1. In₃Al₃Ga₂As₈ (Pm, #6): LDA hole mass (harmonic mean over directions) 0.101 m_e, energy of mixing from In3Ga5As8 and In3Al5As8 in the Amm2 structure 0.209 meV/atom
2. SnGePCl (Pmn2₁, #31), isolated sheet, layer count 1: PBE+D2 ionization energy 5.57 eV
3. Na₃Ta₂NbO₉ (P3̄m1, #164): PBE calculated band gap 2.02 eV
4. FeCoNi (I4mm), (100) surface, 4.9 Å film: MEAM (force field) surface energy 2.12 J/m²
5. NbTi₃Si₄ (Pmmm, #47), V_Ti (q = 0) defect (site 3 of 3), (001) biaxial strain ε = -1.2% (indexed on the ordered crystal's axes), 32 atoms per cell: PBEsol mean outward shift of the defect site's first shell of neighbours -0.070 Å, largest shift of a host atom 0.148 Å
6. In5P2AsSb2 (P1), neutral In vacancy (site 2 of 5), 30-atom cell, from the pure elements: PBE+D3 (remark: doubtful: it includes the strain energy of another functional's geometry) formation energy 2.17 eV
7. ScPb2TaO6 (Amm2), neutral Pb vacancy, 30-atom cell: PBE calculated widest gap near the Fermi level 1.928 eV, calculated gap between filled and empty levels 0.641 eV
8. CoCu₂ (I4/mmm, #139): MEAM (force field) shear modulus (Hill average) 61.94 GPa, Young's modulus (Hill average) 164.5 GPa, elastic constant C11 254.5 GPa, elastic constant C12 81.36 GPa, elastic constant C13 136.5 GPa, elastic constant C33 216.1 GPa
9. anti-CdCl2-type Cs2O (R-3m), (11-20) surface, 18.6 Å film: TPSS (remark: doubtful: it includes the strain energy of another functional's geometry) surface energy 0.15 J/m²
10. Pb₃Sn(0001) surface (P6₃/mmc, #194), 5.6 Å thick layer: PW91 (remark: doubtful: it includes the strain energy of another functional's geometry) surface energy 0.18 J/m²
11. YBi₃Cl₁₂ (Im3̄m, #229): PET-MAD-S 1.6 (machine-learned potential) (remark: doubtful: the cell and its end members may not have kept one structure) energy of mixing from BiCl3 and YCl3 in the Pm-3m structure 3.094 meV/atom
12. CoCu(112̄0) surface (P6̄m2, #187), 5.0 Å thick layer: PBE magnetic moment 0.88 μB per atom
13. MnGa, (110) film, about 9 Å thick ({100} on the underlying cubic axes): revPBE magnetic moment 1.21 μB per atom
14. ZnGeN₂(010) surface (P2₁/c, #14), 12.7 Å thick layer: r²SCAN (remark: doubtful: it includes the strain energy of another functional's geometry) surface energy 1.49 J/m²
15. rock-salt InP(001) surface, 8.2 Å thick layer: PBE density of states within about 0.2 eV of the Fermi level 0.606 states/eV per atom
16. GaSe, V_Se (q = 0) defect in a sheet, supercell of 36 atoms at an in-plane biaxial strain of +2%: r²SCAN ionization energy 5.66 eV
17. MoAlB MAB phase (Cmcm), (001) surface, 7.7 Å film: PET-OMAD-S (machine-learned potential) surface energy 2.83 J/m²
18. HfTiSi₂(010) surface (Pmn2₁, #31), 19.9 Å thick layer: PBE (remark: doubtful: it includes the strain energy of another functional's geometry) surface energy 2.61 J/m²
19. Cu₂HfP₂(0001) surface (P3̄m1, #164), 18.2 Å thick layer: RPBE density of states within about 0.2 eV of the Fermi level 0.144 states/eV per atom
20. TaNb₃(110) surface (Fm3̄m, #225), 7.0 Å thick layer: r²SCAN density of states within about 0.2 eV of the Fermi level 1.293 states/eV per atom
21. PbCdTe₂ (P6₃mc, #186): rVV10 volume 37.5 Å³ per atom
22. Mg2PCl (P3m1): SevenNet-l3i5 (machine-learned potential) volume 21.5 Å³ per atom
23. ZrTiN₂O (Cc, #9): SevenNet-l3i5 (machine-learned potential) formation energy -1.96 eV per atom
24. TiSnO₄ (Pmn2₁, #31): rigid-ion Morse (force field) volume 11.2 Å³ per atom